Calculated properties

Formula  Case  Functional  Length of the new W-Si bond in the product [Å]
Si(100)-2×1 fully terminated by H–Si–Si–H dimers  reaction Si-H* + WCl5 → Si-WCl4* + HCl (ligand exchange on a hydrogen-ended surface), computational cell spanning 1.18 nm^2  r²SCAN+rVV10  2.47